1. Au2CuAg5 in I4/mmm: EAM (force field) volume per atom 16 Å^3/atom
2. Ti<sub>2</sub>CuSn in P4/mmm, no. 123, Pt on the Cu site (Pt<sub>Cu</sub>), substituted fraction x = 1/8: r²SCAN+SOC (remark: doubtful: it includes the strain energy of another functional's geometry) substitutional energy -1.5 eV
3. PtAu<sub>4</sub>Ag in Cmc2<sub>1</sub>, no. 36, (110) facet, 8.4 Å thick: DFT (PBEsol) work function Φ 5.1 eV
4. HfTiTaPd in P4mm, no. 99, (110) facet, 6.8 Å thick: hybrid DFT (HSE06) work function Φ 4.2 eV
5. Ga3AlN3P in P3m1, neutral N vacancy (site 2 of 6), 48-atom cell: DFT (r2SCAN) electronic DOS in a window of about ±0.4 eV centered on the Fermi energy 0.106 states/eV per atom
6. Mg<sub>4</sub>CoRh<sub>3</sub>Si<sub>2</sub> in Amm2, no. 38: MACE-MPA-0 (machine-learned potential) enthalpy of formation -0.5 eV atom⁻¹
7. SnGeSSe3 in C2/m, neutral Sn-on-S antisite, 24-atom cell, from the pure elements: r²SCAN+D3(BJ) (remark: doubtful: a label or description may not fit the structure that was computed) formation energy E<sub>f</sub> 1.2 eV
8. Mn<sub>2</sub>AgSnSe<sub>4</sub> in I-42m, no. 121, Ga on the Sn site (Ga<sub>Sn</sub>), substituted fraction x = 1/4: DFT (r2SCAN) electronic DOS in a window of about ±0.4 eV centered on the Fermi energy 0.197 states/eV per atom, spin polarisation near the Fermi level -6.29 %, net spin magnetic moment per cell 0.661 Bohr magnetons, largest local spin magnetic moment μ<sub>spin</sub> 4.333 Bohr magnetons